An In atom (with a share of the trapped electrons; neighbours O at 2.19, 2.31, 2.32 and 2.33 Å; nearest metal In at 2.95 Å; 4.58 Å from the defect) at interstitial H (charge -1; as a hydroxyl; nearest metals In at 2.5 Å, Zn at 2.6 Å, In at 2.6 Å, Ga at 2.8 Å and Zn at 2.8 Å) in a-InGaZnO₄ obtained at a quenching rate of 3 K ps⁻¹ was studied in r2SCAN ΔSCF (remark: not checked against measurements; a learned potential made the glass; it may ionize in a larger cell; metals trap two of the electrons, and in HSE06 such forms are almost never as stable as charge +1; without the cell's charged background, about 0.2 eV higher per unit of positive charge), where its In 3d core-level binding energy shift relative to the In average in the defect-free film equals -0.28 eV.